r2SCAN predicts that a Zn atom (bonded to 4 O and 1 H; to 4 O without the defect; 2.06 Å from the defect) at interstitial H (charge -1; as H on metal; nearest metals Zn at 1.7 Å, Zn at 1.9 Å, Zn at 2.1 Å, Ga at 2.7 Å and Zn at 2.7 Å) in amorphous InGaZnO4 of low density (5.53 g/cm³) (remark: such values missed their lab check; a learned potential made the glass; usually not the lowest form at this charge; the sign means little, as η is near 1) has a ⁶⁷Zn NMR quadrupolar coupling parameter C_Q of -16.2 MHz and a quadrupole asymmetry parameter η of 0.93.
r²SCAN+rVV10 with PBEsol's Born charges and ε∞ gives Ruddlesden-Popper Sr3Hf2O7 (stress-free, space group Cmc21, the ideal Ruddlesden-Popper cell's axes a ≤ b, single domain at 0 K and fixed strain) (remark: not checked against measurements) a dielectric constant along b between fields of ±1 MV/cm of 27.4, a P_ind along b (E = 1 MV/cm, stiffer sense) of 2.31 μC/cm2, an energy storage density at 1 MV/cm along b, in the stiffer direction of 1.16 J/cm³, a field-induced polarization at 1 MV/cm along b in the softer sense of 2.37 μC/cm2 and a dielectric energy density at 1 MV/cm applied in the more easily polarised sense of the b axis of 1.18 J/cm³.
optB88-vdW//r²SCAN+rVV10 gives tricarbonyl(trimethylenemethane)ruthenium adsorbed on a full inhibitor layer of benzotriazole (bound by benzotriazole → C6H4N3* + ½ H2; 4.7 per nm²) on Cu(111) (clean surface) (surface cell area 1.48 nm²) (remark: not checked against measurements) a molecular adsorption energy (negative if bound) of -0.56 eV.
r²SCAN+rVV10 gives interstitial Si inside the layer in free-standing monolayer 2H-MoSe2 (remark: the same atoms are lower as another defect; not checked against measurements) a binding energy of the free neutral atom to the sheet (positive if bound) of 1.60 eV.
PBEsol on HSE06 geometries gives a C substitutional complexed with an Au substitutional in diamond cubic Si (space group Fd3̄m, #227) (charge -1, spin 1, about C3v symmetry, nucleus: Si with 3 Si at 2.35 Å and 1 Au at 2.47 Å, 2.47 Å from the atom with the most spin, mean of 3 alike) a Voronoi spin population of the atom of 0.211 electrons.
r2SCAN gives a Ge DB with three Ge back bonds near the nitrided-GeO₂/Ge(001) interface (Ge side of interface 2, d = 0.9 Å) (remark: one site in one model; shallow levels aren't counted) a most stable charge state over the full Ge bandgap of -1 e.
RPBE on rescaled PBEsol geometries predicts that the (501) surface of NiAl (space group Pm-3m) (unreconstructed, vicinal to Al-ended (100), second lowest-energy edge termination in PBEsol at midway chemical potentials, whose least coordinated atom is Al with 6 neighbours, with 0.5 more Al atoms per period than the crystal and its terraces would have) (remark: not checked against measurements; may include a rearrangement that the flat terrace's cell can't make) has an E_surf (chemical potentials midway between the pure elements' limits) of 2.01 J m-2.
PBEsol (partly with r²SCAN force constants) + T-matrix predicts that Na on Si's site in beta-Si3N4 (space group P63/m) (charge -3) (remark: not checked against measurements; the defect's scattering is probably a little low; a weak resonance can come from the cell's size; this method makes the pure crystal's conductivity far too high) has a phonon-scattering resonance frequency f_res of 3.4 THz.
HSE06 ΔSCF on r²SCAN+rVV10 geometries predicts that a C atom (in C2H4; bonded to 2 H and C, and to Si of the surface) of reacted C2H4 (turned into C3H7 (with CH3 from the slab, on Si)) on amorphous SiO2 with 4.1 Si-CH3 per nm² (coverage 0.69 per nm²) (remark: not checked against measurements; one small patch, and a learned potential made the glass; other products may be lower) has a C 1s BE shift (reference: C attached to C and 2 H in C₂H₄ vapor) of -1.45 eV.
r²SCAN+rVV10 gives an isolated slab with 6 metal-atom layers built from bulk ferroelectric Pca21 ZrO₂ in the (001) orientation (polar axis along c, 1×2 cell, OH⁻ added to the positive face and H⁺ to the negative face, 3 of each per 53 Å² cell) (remark: not checked against measurements) an average cation–OH bond length for 2-fold coordinated OH on the negative polar surface of 2.22 Å and a mean Bader charge on OH bonded to 2 cations at the negative polar face of -0.69 e.
B3LYP-D4/C-PCM with no outer waters gives [Ta(H₃SiO₄)(OH)₄(H₂O)] in water (distorted octahedral, singlet, ligand bound by 1 O, protonated at O ×3; ligand, in any protonation state: silicate) a harmonic frequency of the highest-energy normal mode of 3828 cm⁻¹.
optB88-vdW//rev-vdW-DF2 gives the reaction CHCC(CH)CHC* → CHCCHC* + CHC* on Ru(10-15) (remark: the same calculation in rev-vdW-DF2 missed its lab check) an Ea from the adsorbed reactant of 0.45 eV.
r2SCAN predicts that Ge at the Σ5 (310)[001] symmetric tilt grain boundary in bcc Mo (one solute atom per 0.78 nm²) (remark: only its sign was checked against measurements) has a free-surface minus interface segregation energy per solute atom (Rice-Wang, negative = embrittling), with the solute at its as-cleaved surface site of -1.54 eV and a change in work of separation per unit area (solute left in its as-cleaved position) of -0.31 J m-2.
r²SCAN on HSE06 geometries gives the vacancy complexed with an As substitutional in cubic diamond (C) (charge +1, spin 1, about D3d symmetry, nucleus: C with 4 C at 1.54 to 1.56 Å, 2.46 Å from the atom with the most spin, mean of 6 alike) a Voronoi spin population of the atom of 0.017 electrons.
CCSD(T)//ωB97X-D3(BJ) predicts that the gas-phase DEA reaction C₂F₅CN + e⁻ → CF₂CF₂CN + F⁻ (parent molecule: pentafluoropropionitrile) (remark: not checked against measurements) has a thermochemical threshold at 0 K of 2.00 eV.
transition-state theory on r²SCAN+rVV10 gives one triplet O2 molecule in hydrogen-free a-SiOC containing 9 at.% carbon (Si₄₂C₁₀O₆₄ cell) (at the diffusion bottleneck of one model cell, within a ring of 6 silicon, 1 carbon and 5 oxygen atoms, centred 1.7 Å from the nearest atom of the undistorted glass, with a closest contact of 2.31 Å between O and O) (remark: not checked against measurements; the glass is a bond-switching model; the search can miss sites where the gas takes an electron or reacts; uncertain by an order of magnitude or more; a real film may be far more permeable) a log₁₀ gas permeability in mol·m/(m²·s·Pa), that cell, dilute limit, 25 °C of -52.8, a log₁₀ gas permeability in mol·m/(m²·s·Pa), that cell, dilute limit, 200 °C of -39.2, a log₁₀ gas permeability in mol·m/(m²·s·Pa), that cell, dilute limit, 400 °C of -32.2 and a log₁₀ gas permeability in mol·m/(m²·s·Pa), that cell, dilute limit, 900 °C of -25.0.
r2SCAN gives a peroxide-type STH defect (q = +2) in a-InGaZnO (In/Ga/Zn = 4/2/3) (located within a few Å of an O atom contributing to the VBM, whose bonds were originally 1.90 Å to Zn and 2.04 and 2.17 Å to In) (remark: a learned potential made the glass; not checked against measurements, and a related check on crystals missed; one site in one model) a charge-state transition level (2+/0) under the CBM of 0.96 eV and a charge-state transition level (2+/0) referenced to the VBM of 0.07 eV.
ωB97M-V/SMD//B3LYP-D4 with no outer waters gives the [TiF₆]²⁻ anion in water (octahedral coordination, spin singlet) a HOMO level of -11.841 eV, an E_LUMO (possibly a diffuse state) of 0.884 eV, a continuum solvation free energy ΔG_solv of -846.5 kJ mol⁻¹ and a dipole moment (origin at the center of mass) of 0.01 D.
r²SCAN+rVV10 predicts that H2 adsorbed on a full inhibitor layer of aniline (bound by aniline + OH* → C6H6N* + H2O; 3.9 per nm²) on amorphous Ta₂O₅ with 4.7 OH/nm² (surface cell area 1.27 nm²) (remark: one patch of a glass that a learned potential made; the slab has a lower form) has a d_min(H_molecule–Ta_surface) of 3.27 Å and a net Bader charge on the adsorbed molecule of 0.00 e.
r²SCAN+rVV10 gives a surface Al atom (bonded to 6 Ru and 2 Al, and to F of the adsorbate; 0.1 Å above the adsorbate-free surface's top heavy atom; one of 2 alike) beside reacted XeF2 (split into Xe (on Ru), F (on Al) and F (on Al and Ru)) on clean (110) surface of RuAl (adsorption density 1.00 nm⁻²) (remark: other products may be lower) a shortest Al–Ru bond length of 2.51 Å, a largest bonded Al–Ru distance of 2.74 Å, a shortest Al–Al bond length of 2.88 Å, a maximum bond distance r_max(Al–Al) of 3.01 Å and a distance from surface Al to the bonded F atom of the adsorbate of 1.76 Å.
PBEsol ΔSCF on r²SCAN+rVV10 geometries gives a surface Hf atom (bonded to 5 O, and to 2 O of the adsorbate; 0.9 Å below the adsorbate-free surface's top heavy atom; one of 2 alike) beside reacted O3 (split into O2 (on Hf) and O (on Hf and O)) on clean m-HfO₂(001) (adsorption density 0.95 nm⁻²) (remark: its lab check passed, but had no case like this; the surface is metastable, as it has a lower form; other products may be lower; less sure for a transition metal in a compound) a Hf 4f7/2 binding energy shift relative to the substrate peak of 0.08 eV.
CCSD(T)//ωB97X-D3(BJ) gives the gas-phase dissociative electron attachment e⁻ + TiHCl3 → TiHCl2⁻ + Cl (remark: not checked against measurements; a large triples correction) a thermochemical threshold at 0 K of 2.59 eV.
transition-state theory on r²SCAN+rVV10 gives the reaction O-H* + MoO2Cl2 → O-MoO2Cl* + HCl at a full inhibitor layer of butyl(dimethylamino)dimethylsilane (bound by SiMe2(nBu)(NMe2) + H* → SiC6H15* + C2H7N; 2.7 per nm²) on amorphous Al₂O₃ with 7.2 OH/nm² (lateral cell area 1.11 nm², under 10 Pa of gas) (remark: not checked against measurements; one patch of a glass that a learned potential made; the slab has a lower form; with estimated vibrations) a kB T² d ln k/dT for the reaction from the adsorbed state at 400 °C of 1.50 eV, a log10 A (s⁻¹), reaction from the adsorbed state, 400 °C of 11.4, a log k (base 10, k in s⁻¹) for the surface reaction from the adsorbed state at 400 °C of 0.2, a log10(k_rev/s⁻¹) at 400 °C of 10.8 and a log10 of the reactive sticking probability at 400 °C of -13.8.
transition-state theory on optB88-vdW//r²SCAN+rVV10 gives benzaldehyde adsorbed on bare TiN(100) (1.16 nm² cell, gas at 10 Pa) (remark: not checked against measurements) a log10 θeq of the intact molecule at 250 °C, neglecting reactions of 0.0.